crystal, space group, theory, remark, result
In2TeSe2, P3m1, r²SCAN, -, volume 31 Å³ per atom
Mg2FeRuB2, #22, r²SCAN, -, net moment 0.0 μB per atom
AlSCl, #31, HSE, -, calculated band gap 4.9 eV
6R-tantalum disulphide, #160, r²SCAN, -, width of the hyperbolic range of photon energy 0.50 eV; chroma C* 5; lightness L* 55; redness a* 4; yellowness b* 4; least plasma energy over polarisations 0.58 eV
MoTc2Si, #225, LDA, -, depth of absorption at 30.4 nm by TDDFT 9.6 nm; depth of absorption at 58.4 nm by TDDFT 6.1 nm; reflectance at 30.4 nm by TDDFT 1.53 %; reflectance at 58.4 nm by TDDFT 29.2 %
AuSbO3, #12, HSE06 with spin-orbit coupling, -, inversion energy by HSE06 (negative if inverted) 0.50 eV; band gap by HSE06 with spin-orbit coupling 0.50 eV; topological band gap by HSE06 0.00 eV
Pd5Ga3, Pbam, "a learned potential, Reuss's bound at 300 K, on a structure that the potential relaxed and DFT didn't", -, Reuss bulk modulus at 300 K by a learned potential 160.2 GPa
FeSc2Te2, #122, r²SCAN, -, largest atomic moment 1.31 μB; magnetisation 0.00 T; size of the spin polarisation at Fermi level 0.0 %; lead of parallel spins over the best other order -19 meV per magnetic atom
ScRuB2, #62, r²SCAN, -, net moment 0.0 μB per atom
SrPb2I6, P-31m, an optimally tuned hybrid with spin-orbit coupling, -, calculated band gap 3.4 eV
MgMoPt, #216, GGA-PBE, -, energy of formation 0.0 eV per atom
CaMg2TeO6, #146, r²SCAN, without LO-TO splitting, top optical phonon 729 cm⁻¹